Computed values

[r2SCAN+rVV10] rhombohedral bismuth selenide [#166], substitutional potassium impurity at the bismuth site (KBi): minimum K–Se interatomic distance in charge state 0 = 3.10 Å, off-center distance of the K dopant, charge state 0 = 0.39 Å, minimum K–Se interatomic distance in charge state -2 = 3.10 Å, off-center distance of the K dopant, charge state -2 = 0.08 Å